DFT results

1. Mg(0001) in contact with SiC(101̄0) (4H structure): r2SCAN+rVV10 (remark: this method failed its lab check) interface separation energy 2.45 J/m², adhesion work (no more than twice the surface energy of the metal) 1.33 J/m², Young–Dupré contact angle 0 deg
2. tetragonal ZrO₂(001)/orthorhombic Ca₃VN₃(100): r2SCAN+rVV10 with HSE06 band edges VBO (ZrO₂ − Ca₃VN₃) -4.37 eV, CBO (ZrO₂ − Ca₃VN₃) -0.59 eV
3. fluorite-type NiSi₂(111) deposited on hexagonal Si₃N₄(0001): r2SCAN+rVV10 shortest distance across the interface 1.78 Å, dipole potential step across the interface 0.52 eV
4. amorphous ZrO₂ with a crystalline IrNb metal gate: DFT-r2SCAN (remark: a learned potential made the glass) vacuum work function of the separated metal slab 4.327 eV, unrelaxed work of adhesion 4.279 J/m²
5. crystalline MoNi on amorphous HfO2 with 7 O/nm² between them: r2SCAN with HSE06 band edges (remark: a learned potential made the glass; doubtful) p-type barrier height 2.939 eV
6. amorphous ZrO₂ with a Tl₃Al metal gate: DFT-r2SCAN (remark: a learned potential made the glass; this method failed a lab check: effective work function on HfO₂) Φm,eff 3.722 eV
7. Pm-3m ThTe(110) on F-43m CdSe(110): r2SCAN+rVV10 shortest distance across the interface 2.90 Å, dipole potential step across the interface -1.82 eV
8. Co(0001) in contact with BaWO₄(001) (scheelite structure): r2SCAN+rVV10 with HSE06 band edges n-type barrier height 2.01 eV
9. amorphous HfO₂ with a crystalline OsPt metal gate: DFT-r2SCAN (remark: a learned potential made the glass; this method failed its lab check) Φm,eff 5.015 eV
10. WB₂/O-terminated diamond(111) interface: DFT-r2SCAN energy per unit interface area -2.06 J/m²
11. Hf₂Si/Si(100) interface, with interfacial S: r2SCAN with HSE06 band edges (remark: this method failed its lab check) n-type barrier height 0.31 eV, p-type barrier height 0.81 eV
12. GaAs0.625Sb0.375/Al0.25Ga0.75As0.5Sb0.5 on InP(001): HSE06 + spin-orbit coupling CBO (Al₀.₂₅Ga₀.₇₅As₀.₅Sb₀.₅ − GaAs₀.₆₂₅Sb₀.₃₇₅) 0.319 eV, VBO (GaAs₀.₆₂₅Sb₀.₃₇₅ − Al₀.₂₅Ga₀.₇₅As₀.₅Sb₀.₅) 0.103 eV, calculated Eg(GaAs₀.₆₂₅Sb₀.₃₇₅) 0.637 eV, calculated Eg(Al₀.₂₅Ga₀.₇₅As₀.₅Sb₀.₅) 1.060 eV
13. stannite Ag₂ZnSnS₄(001)/hexagonal WS₂(0001): r2SCAN+rVV10 with HSE06 band edges VBO (Ag₂ZnSnS₄ − WS₂) 0.33 eV, CBO (Ag₂ZnSnS₄ − WS₂) 0.16 eV
14. As in place of Si at the interface of NiSi(100) on Si(111), 1.3×10¹⁴ per cm²: DFT-r2SCAN (remark: a nearly equal site gives another shift; an idealized interface; this method failed its lab check) electron Schottky barrier height 0.26 eV, φB,p 0.51 eV
15. Si_Ga substitutional defect at the interface between NiAl(001) and GaAs(001), incorporated dose: 1.56x10^14 at/cm2: DFT-r2SCAN (remark: the reference site may not be converged; a lone dopant may differ; an idealized interface; this method failed its lab check on Si and Ge) interfacial segregation energy relative to bulk GaAs -0.76 eV
16. amorphous Al₂O₃ with a crystalline HfVN₂ metal gate, interfacial oxygen 2 nm⁻²: r2SCAN with HSE06 band edges (remark: a learned potential made the glass; doubtful) p-type barrier height 4.677 eV
17. Ga0.8125In0.1875Sb/Ga0.9375Al0.0625Sb interface, coherently strained to (001)-oriented Ga0.8125In0.1875Sb: HSE06 + spin-orbit coupling CBO (Ga0.9375Al0.0625Sb − Ga0.8125In0.1875Sb) 0.111 eV, VBO (Ga0.8125In0.1875Sb − Ga0.9375Al0.0625Sb) -0.005 eV, calculated Eg(In₀.₁₈₇₅Ga₀.₈₁₂₅Sb) 0.372 eV, calculated Eg(Al₀.₀₆₂₅Ga₀.₉₃₇₅Sb) 0.477 eV
18. B2 ErMg(100) deposited on tetragonal InGaAs₂(001) [zincblende (100)]: r2SCAN+rVV10 (remark: this method failed a lab check: work of separation) work of separation per unit area 3.18 J/m²
19. Ba₀.₅Sr₀.₅Zr₀.₂₅Hf₀.₇₅O₃/BiScO₃ interface, coherently strained to (001)-oriented BiScO₃: a dielectric-dependent hybrid + spin-orbit coupling (remark: this method failed a lab check: barrier for electrons) CBO (BiScO₃ − Ba₀.₅Sr₀.₅Zr₀.₂₅Hf₀.₇₅O₃) -1.068 eV
20. β-AlGaO₃/β-Al₀.₂₅In₀.₅Ga₁.₂₅O₃ interface, coherently strained to (010)-oriented β-Ga₂O₃: a dielectric-dependent hybrid + spin-orbit coupling CBO (β-Al₀.₂₅In₀.₅Ga₁.₂₅O₃ − β-AlGaO₃) -1.398 eV, calculated Eg(β-AlGaO₃) 6.116 eV, calculated Eg(β-Al₀.₂₅In₀.₅Ga₁.₂₅O₃) 4.582 eV
21. VSi₂/CdS(101̄0) interface: r2SCAN with HSE06 band edges (remark: this method failed a lab check: a barrier's change between two contacts on one III–V crystal; this method failed a lab check: a barrier's change between two nitrides or other such compounds on Si or Ge) n-type barrier height 0.32 eV, p-type barrier height 1.85 eV
22. orthorhombic GeS(100) deposited on orthorhombic SiSe₂(100): r2SCAN+rVV10 work of separation per unit area 0.17 J/m², shortest distance across the interface 3.36 Å, dipole potential step across the interface 0.11 eV
23. Rh(001) in contact with Bi₂O₃(1̄01) (bismite structure): r2SCAN+rVV10 (remark: this method failed a lab check: a work of adhesion's change between two substrates) interface separation energy 1.49 J/m², adhesion work (no more than twice the surface energy of the metal) 1.49 J/m², Young–Dupré contact angle 121 deg
24. amorphous Hf₀.₉Tm₀.₁O₁.₉₅–4H-SiC interface: dielectric-dependent PBE0 (remark: a learned potential made the glass; 4f levels left out) calculated insulator band gap 6.124 eV